First-principles data

Q: What does HSE give for substitutional W in silicon (total magnetic moment 2 μB for q = 0 and 1 μB for q = -1) (remark: such values missed their lab check)?
A: The luminescence band width at 0 K for capture of a hole by the defect with charge -1 is 0.10 eV.

Q: What does HISS give for Pt on Si's site in β-Si3N4 (P63/m) (net spin 1 μB at charge -1 and 0 μB at charge -2) (remark: the spin is unsure; such values missed their lab check)?
A: The spectral width of the emission at T = 0 K (e⁻ capture, initial q = -1) is 0.47 eV and the luminescence band width at 0 K for capture of a hole by the defect with charge -2 is 0.50 eV.

Task: estimate the HSE result for Pb incorporated on the Si sublattice in α-quartz silicon dioxide (total magnetic moment 0 μB for q = 0 and 1 μB for q = -1) (remark: such values missed their lab check).
Answer: spectral width of the emission at T = 0 K (e⁻ capture, initial q = 0) 0.53 eV and luminescence band width at 0 K for capture of a hole by the defect with charge -1 0.59 eV

Q: What does DD-r2SCAN give for a vacant Zr site in monoclinic zirconium dioxide (total magnetic moment 1 μB for q = -3 and 0 μB for q = -4) (remark: one charge is never the lowest (negative U); such values missed their lab check)?
A: The spectral width of the emission at T = 0 K (e⁻ capture, initial q = -3) is 0.65 eV.